Simulation summary

| compound | space group | method | result |
|---|---|---|---|
| V2WRu5 | Pbam | DFT (r2SCAN) | volume-normalised absorption cross-section of a small spherical particle in water over 400–700 nm 5.8 μm²/μm³; volume-normalised absorption cross-section of a small spherical particle in water over 700–1350 nm 2.0 μm²/μm³ |
| C15H7N3S2 | P2_1/m | r2SCAN+rVV10 | m_e* 4.60 m0 |
| TlIn5Br6 | C2/m | r2SCAN+rVV10 | mean atoms-in-molecules (AIM) basin volume for Tl 32.7 Å3; mean atoms-in-molecules (AIM) basin volume for In 31.4 Å3; mean atoms-in-molecules (AIM) basin volume for Br 38.9 Å3 |
| KEuPdO3 | C2/m | DFT (r2SCAN) | pressure coefficient of the band gap dE_g/dP 1.3 meV/GPa; computed band gap volume deformation potential -0.09 eV; computed volume deformation potential of the minimum direct band gap -0.34 eV; d(log moment)/d(log volume) 0.10; bulk modulus 70.5 GPa |
| K2Ac2Ti3O10 | I4/mmm | DFT (r2SCAN) | E_g (r2SCAN, no SOC) 2.46 eV |
| Rb2LiCoO4 | Fddd | r2SCAN+U shifted to the HSE06 gap | real part of the refractive index for E ∥ a at 589 nm 2.26; b-axis refractive index at 589 nm 2.12; index of refraction along c at a wavelength of 589 nm 1.85 |
| Sc8Ru2Pd | Imm2 | DFT (r2SCAN) | intraband plasma frequency 1.82 eV; Fermi velocity v_F (rms) 1.51 ×10⁵ m/s; λ × ρ_0 24.7 ×10⁻¹⁶ Ω m²; minimum plasma frequency 1.23 eV; largest principal plasma frequency 2.58 eV; ρλ product along the best axis 12.5 ×10⁻¹⁶ Ω m² |
| Li8La7Ge10 | Cmmm | DFT (r2SCAN) | average interband ε₂ between 800 and 2500 nm 16 |
| Sc(NH3)Cl3 | P-1 | r2SCAN+rVV10 | m_h* (7° from a) 0.95 m0; m* of holes at 12° from the normal to (001) 4.5 m0; hole effective mass m_h* at 15° from [010] 11 m0 |
| CsBi2Cl7 | Cmmm | hybrid DFT (HSE06) | computed band gap 2.6 eV |
| Sr2Au9Bi | R-3m | DFT (r2SCAN) | Fermi-level DOS including spin-orbit effects 0.24 per eV per atom |
| La2CrNpS6 | P21/c | DFT (r2SCAN) | NN Cr–S separation 2.44 Å; NN Np–S separation 2.73 Å; NN La–S separation 2.88 Å |
| LaNi4Cu8 | I4/mmm | DFT (r2SCAN) | ρλ product along the least favorable axis 15.4 ×10⁻¹⁶ Ω m² |
| La4FeAg | C2/c | DFT (r2SCAN) | volume magnetization μ_0M 0.057 T; spin polarization ratio at the Fermi level 2 % |
| BiTaTe2 | P1 | r2SCAN+rVV10 | ρλ product along the least favorable axis 273 ×10⁻¹⁶ Ω m² |
| CaRh2Cu4 | I4/mmm | DFT (r2SCAN) | mean atomic volume 15 Å³ per atom |